- bond scission of adsorbed N2O that gives N2* and O* on ruthenium (0001): harmonic transition-state theory on rev-vdW-DF2 (remark: this method missed its lab check on barriers) log10 of the forward rate constant in s⁻¹ (200 °C) 12.1, log10 of the forward rate constant in s⁻¹ (300 °C) 12.2, log10 of the forward rate constant in s⁻¹ (400 °C) 12.2, log10 of the backward rate constant in s⁻¹ (300 °C, per site at unit coverages) -13.3, log10 of the reaction probability per collision from the gas (300 °C) 0.0
- the reaction CH3C(CH2)CH2* → CH3C(CH)CH2* + H* on Al/Sc-terminated Al3Sc(111): harmonic transition-state theory on rev-vdW-DF2 (remark: this method missed its lab check on barriers) log10 of the forward rate constant in s⁻¹ (200 °C) 4.9, log10 of the forward rate constant in s⁻¹ (300 °C) 6.2, log10 of the forward rate constant in s⁻¹ (400 °C) 7.2, log10 of the backward rate constant in s⁻¹ (300 °C, per site at unit coverages) 3.1
- bond scission of adsorbed SiHF3 that gives SiF3* and H* on molybdenum (321): harmonic transition-state theory on RPBE//rev-vdW-DF2 (remark: the path may rise further; it probably has a faster way to split; only an estimate, as no saddle converged; the reactant is unbound in this method, so this means little) log10 of the forward rate constant in s⁻¹ (200 °C) 8.5, log10 of the forward rate constant in s⁻¹ (300 °C) 9.1, log10 of the forward rate constant in s⁻¹ (400 °C) 9.6
- surface reaction SiH3N(CH3)2_ad → SiH2N(CH3)2_ad + H_ad on Si-terminated MoSi2(112) (tetragonal phase) in the presence of 12.1 coadsorbed O per nm², A = 1.24 nm²: harmonic transition-state theory on rev-vdW-DF2 (remark: this method missed its lab check on clean surfaces' barriers; the surface itself rearranges; the layer has a lower arrangement that the search missed; may include a further rebuilding of the surface; may be too fast, as any rise to the separated fragments isn't counted) log10 of the forward rate constant in s⁻¹ (200 °C) -1.0, log10 of the forward rate constant in s⁻¹ (300 °C) 1.6, log10 of the forward rate constant in s⁻¹ (400 °C) 3.4
- reaction NH* + O* → OH* + N* on Si-terminated CoSi2(111) precovered with 5.4 SiCl per nm², A = 1.12 nm²: harmonic transition-state theory on optB88-vdW//rev-vdW-DF2 (remark: the same calculation in rev-vdW-DF2 missed its lab check on clean surfaces' barriers; a lower minimum lies just before the saddle; only an estimate, as no saddle converged) log10 of the forward rate constant in s⁻¹ (200 °C, per site at unit coverages) 8.4, log10 of the forward rate constant in s⁻¹ (300 °C, per site at unit coverages) 9.5, log10 of the forward rate constant in s⁻¹ (400 °C, per site at unit coverages) 10.3
- reaction Co(Cp)* + O* → Co(cyclo[CCHCHCHCH])* + OH* on Co(0001): harmonic transition-state theory on rev-vdW-DF2 (remark: this method missed its lab check on barriers) log10 of the forward rate constant in s⁻¹ (200 °C, per site at unit coverages) -1.5, log10 of the forward rate constant in s⁻¹ (300 °C, per site at unit coverages) 1.0, log10 of the forward rate constant in s⁻¹ (400 °C, per site at unit coverages) 2.7, log10 of the backward rate constant in s⁻¹ (300 °C, per site at unit coverages) 4.4
- the reaction cyclo[C(CH3)CH2CH2CH2CH]* → cyclo[C(CH3)CH2CH2CHCH]* + H* on Ir(211): harmonic transition-state theory on optB88-vdW//rev-vdW-DF2 (remark: the same calculation in rev-vdW-DF2 missed its lab check on barriers) log10 of the forward rate constant in s⁻¹ (200 °C) 10.5, log10 of the forward rate constant in s⁻¹ (300 °C) 11.0, log10 of the forward rate constant in s⁻¹ (400 °C) 11.3, log10 of the backward rate constant in s⁻¹ (300 °C, per site at unit coverages) 4.6, log10 of the reaction probability per collision from the gas (300 °C) 0.0
- reaction CH3O* + NH3* → CH3OH* + NH2* on N-terminated ε-TaN(10-11): harmonic transition-state theory on optB88-vdW//rev-vdW-DF2 (remark: the same calculation in rev-vdW-DF2 missed its lab check on barriers) log10 of the forward rate constant in s⁻¹ (200 °C, per site at unit coverages) -1.0, log10 of the forward rate constant in s⁻¹ (300 °C, per site at unit coverages) 1.3, log10 of the forward rate constant in s⁻¹ (400 °C, per site at unit coverages) 2.9, log10 of the backward rate constant in s⁻¹ (300 °C, per site at unit coverages) 6.4
- Langmuir–Hinshelwood step SiCH3* + H* → CH4* + Si* on Si-terminated tetragonal WSi2(112): harmonic transition-state theory on RPBE//rev-vdW-DF2 log10 of the forward rate constant in s⁻¹ (200 °C, per site at unit coverages) -9.7, log10 of the forward rate constant in s⁻¹ (300 °C, per site at unit coverages) -5.6, log10 of the forward rate constant in s⁻¹ (400 °C, per site at unit coverages) -2.8, log10 of the backward rate constant in s⁻¹ (300 °C, per site at unit coverages) -5.4
- SiClF2* ⟶ SiF2* + Cl* at the Si-terminated (011) facet of RhSi (MnP structure type, lattice constants b < a < c): harmonic transition-state theory on r2SCAN+rVV10//rev-vdW-DF2 (remark: the same calculation in rev-vdW-DF2 missed its lab check on barriers; no saddle was found on the path) log10 of the forward rate constant in s⁻¹ (200 °C) 12.9, log10 of the forward rate constant in s⁻¹ (300 °C) 13.0, log10 of the forward rate constant in s⁻¹ (400 °C) 13.1, log10 of the backward rate constant in s⁻¹ (300 °C, per site at unit coverages) 8.9
- *Al(C2H5)2 + *RhCl(PF3)2 → *Al(C2H5)2Cl + *Rh(PF3)2 on the mixed Al/Rh-terminated RhAl(110) surface: harmonic transition-state theory on rev-vdW-DF2 (remark: this method missed its lab check on barriers; only an estimate, as no saddle converged) log10 of the forward rate constant in s⁻¹ (200 °C, per site at unit coverages) 9.5, log10 of the forward rate constant in s⁻¹ (300 °C, per site at unit coverages) 10.0, log10 of the forward rate constant in s⁻¹ (400 °C, per site at unit coverages) 10.4, log10 of the backward rate constant in s⁻¹ (300 °C, per site at unit coverages) 2.6
- the reaction HCHO* → HCO* + H* on Si-terminated TaSi2(10-12): harmonic transition-state theory on rev-vdW-DF2 (remark: this method missed its lab check on barriers; the surface itself rearranges) log10 of the forward rate constant in s⁻¹ (200 °C) 3.1, log10 of the forward rate constant in s⁻¹ (300 °C) 4.9, log10 of the forward rate constant in s⁻¹ (400 °C) 6.1, log10 of the backward rate constant in s⁻¹ (300 °C, per site at unit coverages) 7.2, log10 of the reaction probability per collision from the gas (300 °C) 0.0
- surface reaction SiHCH3_ads → CH3_ads + SiH_ads on NbSi2(10-12), Si termination: harmonic transition-state theory on optB88-vdW//rev-vdW-DF2 (remark: the same calculation in rev-vdW-DF2 missed its lab check on barriers) log10 of the forward rate constant in s⁻¹ (200 °C) 0.9, log10 of the forward rate constant in s⁻¹ (300 °C) 2.9, log10 of the forward rate constant in s⁻¹ (400 °C) 4.4, log10 of the backward rate constant in s⁻¹ (300 °C, per site at unit coverages) 2.3
- reaction of adsorbed AlCl with adsorbed H to form adsorbed Al and adsorbed HCl on W(110): harmonic transition-state theory on RPBE//rev-vdW-DF2 log10 of the forward rate constant in s⁻¹ (200 °C, per site at unit coverages) -12.3, log10 of the forward rate constant in s⁻¹ (300 °C, per site at unit coverages) -7.8, log10 of the forward rate constant in s⁻¹ (400 °C, per site at unit coverages) -4.7, log10 of the backward rate constant in s⁻¹ (300 °C, per site at unit coverages) 12.8
- reaction Ni(acac)2* → Ni(CH3C(O)CC(CH3)O)(acac)* + H* on Al/Ni-terminated NiAl(110), acac: acetylacetonate: harmonic transition-state theory on optB88-vdW//rev-vdW-DF2 (remark: the same calculation in rev-vdW-DF2 missed its lab check on barriers; a much lower path may exist) log10 of the forward rate constant in s⁻¹ (200 °C) -8.2, log10 of the forward rate constant in s⁻¹ (300 °C) -4.9, log10 of the forward rate constant in s⁻¹ (400 °C) -2.5, log10 of the backward rate constant in s⁻¹ (300 °C, per site at unit coverages) -11.4, log10 of the reaction probability per collision from the gas (300 °C) -4.9
- dissociation of adsorbed SiN into adsorbed N and Si atoms on the Si-terminated (111) surface of C54-TiSi2: harmonic transition-state theory on RPBE//rev-vdW-DF2 log10 of the forward rate constant in s⁻¹ (200 °C) 7.4, log10 of the forward rate constant in s⁻¹ (300 °C) 8.3, log10 of the forward rate constant in s⁻¹ (400 °C) 9.0
- reaction Al(CH3CH(CH2)CH3)2(Cp)* → Al(CH3CH(CH2)CH3)2* + (Cp)* on Al-terminated Al3Ti(110): harmonic transition-state theory on r2SCAN+rVV10//rev-vdW-DF2 (remark: the same calculation in rev-vdW-DF2 missed its lab check on barriers) log10 of the forward rate constant in s⁻¹ (200 °C) 9.7, log10 of the forward rate constant in s⁻¹ (300 °C) 10.2, log10 of the forward rate constant in s⁻¹ (400 °C) 10.5, log10 of the backward rate constant in s⁻¹ (300 °C, per site at unit coverages) 2.4, log10 of the reaction probability per collision from the gas (300 °C) -1.4
- the reaction CpH* → (Cp)* + H* on Si-terminated NiSi2(111): harmonic transition-state theory on optB88-vdW//rev-vdW-DF2 (remark: the same calculation in rev-vdW-DF2 missed its lab check on barriers) log10 of the forward rate constant in s⁻¹ (200 °C) 2.3, log10 of the forward rate constant in s⁻¹ (300 °C) 4.4, log10 of the forward rate constant in s⁻¹ (400 °C) 5.9, log10 of the backward rate constant in s⁻¹ (300 °C, per site at unit coverages) 4.6, log10 of the reaction probability per collision from the gas (300 °C) -1.5
- H loss from CHCHC* to give CCHC* and H* on the Si-terminated (210) facet of TiSi (axis convention b < c < a): harmonic transition-state theory on RPBE//rev-vdW-DF2 log10 of the forward rate constant in s⁻¹ (200 °C) 2.7, log10 of the forward rate constant in s⁻¹ (300 °C) 4.6, log10 of the forward rate constant in s⁻¹ (400 °C) 5.9, log10 of the backward rate constant in s⁻¹ (300 °C, per site at unit coverages) 8.2
- reaction Cu(CF3C(O)CC(CF3)O)(hfac)* → Cu(hfac)* + CF3C(O)CC(CF3)O* on Cu(111), hfac: hexafluoroacetylacetonate: harmonic transition-state theory on rev-vdW-DF2 (remark: this method missed its lab check on barriers; the saddle has no imaginary mode on a rigid slab) log10 of the forward rate constant in s⁻¹ (200 °C) 10.8, log10 of the forward rate constant in s⁻¹ (300 °C) 11.1, log10 of the forward rate constant in s⁻¹ (400 °C) 11.2, log10 of the backward rate constant in s⁻¹ (300 °C, per site at unit coverages) 11.7
- ligand dissociation Rh(CF3C(O)CC(CF3)O)(CO)2* → Rh(CO)2* + CF3C(O)CC(CF3)O* on the (111) facet of Rh: harmonic transition-state theory on r2SCAN+rVV10//rev-vdW-DF2 (remark: the same calculation in rev-vdW-DF2 missed its lab check on barriers; the barrier may be far too high, as the path may not begin at the reactant's lowest pose; the slab's lower magnetic state isn't used) log10 of the forward rate constant in s⁻¹ (200 °C) 5.1, log10 of the forward rate constant in s⁻¹ (300 °C) 6.6, log10 of the forward rate constant in s⁻¹ (400 °C) 7.7, log10 of the backward rate constant in s⁻¹ (300 °C, per site at unit coverages) 7.1
- breakup of surface-bound CCHCHC into adsorbed CHCHC and a C adatom on the aluminum-terminated (110) face of gamma-phase TiAl: harmonic transition-state theory on optB88-vdW//rev-vdW-DF2 (remark: the same calculation in rev-vdW-DF2 missed its lab check on barriers) log10 of the forward rate constant in s⁻¹ (200 °C) -2.4, log10 of the forward rate constant in s⁻¹ (300 °C) 0.2, log10 of the forward rate constant in s⁻¹ (400 °C) 2.1, log10 of the backward rate constant in s⁻¹ (300 °C, per site at unit coverages) 4.0
- the reaction AlCpI2* → AlI2* + (Cp)* on Al-terminated θ-CuAl2(001): harmonic transition-state theory on optB88-vdW//rev-vdW-DF2 (remark: the same calculation in rev-vdW-DF2 missed its lab check on barriers; an adsorbate has partly split) log10 of the forward rate constant in s⁻¹ (200 °C) 6.8, log10 of the forward rate constant in s⁻¹ (300 °C) 7.5, log10 of the forward rate constant in s⁻¹ (400 °C) 8.0
- reaction NiCp2* → Ni(cyclo[CCHCHCHCH])(Cp)* + H* on Ni/Si-terminated NiSi(111) precovered with 2.6 Si per nm², A = 1.54 nm²: harmonic transition-state theory on RPBE//rev-vdW-DF2 (remark: may be too fast, as any rise to the separated fragments isn't counted) log10 of the forward rate constant in s⁻¹ (200 °C) 3.1, log10 of the forward rate constant in s⁻¹ (300 °C) 5.0, log10 of the forward rate constant in s⁻¹ (400 °C) 6.4, log10 of the reaction probability per collision from the gas (300 °C) -10.5
- the reaction Ta(CH3)I4* + H* → TaI4* + CH4* on Al-terminated Al3Ta(110): harmonic transition-state theory on rev-vdW-DF2 (remark: this method missed its lab check on barriers) log10 of the forward rate constant in s⁻¹ (200 °C, per site at unit coverages) 5.2, log10 of the forward rate constant in s⁻¹ (300 °C, per site at unit coverages) 6.6, log10 of the forward rate constant in s⁻¹ (400 °C, per site at unit coverages) 7.6, log10 of the backward rate constant in s⁻¹ (300 °C, per site at unit coverages) -9.2
- elementary step Hf(N(CH3)2)(ads) → Hf(ads) + N(CH3)2(ads) on the mixed Hf/N-terminated HfN(100) surface: harmonic transition-state theory on optB88-vdW//rev-vdW-DF2 (remark: the same calculation in rev-vdW-DF2 missed its lab check on barriers; the program warned about an electronic state) log10 of the forward rate constant in s⁻¹ (200 °C) 0.2, log10 of the forward rate constant in s⁻¹ (300 °C) 2.4, log10 of the forward rate constant in s⁻¹ (400 °C) 3.9, log10 of the backward rate constant in s⁻¹ (300 °C, per site at unit coverages) 8.3
- reaction HBr* → Br* + H* on Mo/N-terminated β-Mo2N(001): harmonic transition-state theory on RPBE//rev-vdW-DF2 (remark: the saddle is mainly another motion than the bond's breaking) log10 of the forward rate constant in s⁻¹ (200 °C) 12.3, log10 of the forward rate constant in s⁻¹ (300 °C) 12.4, log10 of the forward rate constant in s⁻¹ (400 °C) 12.4, log10 of the backward rate constant in s⁻¹ (300 °C, per site at unit coverages) -4.7, log10 of the reaction probability per collision from the gas (300 °C) -2.1
- Ti(HCl)(NH)Cl* → Ti(NH)Cl* + HCl* on N/Ti-terminated TiN(100): harmonic transition-state theory on RPBE//rev-vdW-DF2 (remark: freeing the products takes more than this barrier; a reactant or product has no intact minimum) log10 of the forward rate constant in s⁻¹ (200 °C) 11.5, log10 of the forward rate constant in s⁻¹ (300 °C) 11.7, log10 of the forward rate constant in s⁻¹ (400 °C) 11.8
- reaction Al(Me-amd)* → Al* + Me-amd* on Al/Ir-terminated IrAl(110), Me-amd: N,N'-dimethylacetamidinate: harmonic transition-state theory on RPBE//rev-vdW-DF2 (remark: the saddle has no imaginary mode on a rigid slab; DFT didn't follow the whole path) log10 of the forward rate constant in s⁻¹ (200 °C) -10.3, log10 of the forward rate constant in s⁻¹ (300 °C) -6.7, log10 of the forward rate constant in s⁻¹ (400 °C) -4.1, log10 of the backward rate constant in s⁻¹ (300 °C, per site at unit coverages) 10.3
- CH3N(C)CH2CCH(ads) → CH3N(C)CH2C(ads) + CH(ads) on Ni(111): harmonic transition-state theory on r2SCAN+rVV10//rev-vdW-DF2 (remark: the same calculation in rev-vdW-DF2 missed its lab check on barriers) log10 of the forward rate constant in s⁻¹ (200 °C) -0.1, log10 of the forward rate constant in s⁻¹ (300 °C) 2.2, log10 of the forward rate constant in s⁻¹ (400 °C) 3.8, log10 of the backward rate constant in s⁻¹ (300 °C, per site at unit coverages) 7.2